Computed values

Calculations on Fe3Co3Ga2 (R-3m) with DFT-PBE (remark: not the ground state; doubtful) yield a magnetic moment per atom of 0.2 μB/atom.